Nb2W2S5Se3 in P1, As substituting for Se (site 3 of 3), 1 in 6 | r²SCAN+rVV10 | lattice constant a 3.309 Å | cell length b 5.735 Å | cell length c 12.95 Å | average of the 3 shortest interatomic distances from the doping site 2.553 Å | change in average atomic volume -0.033 %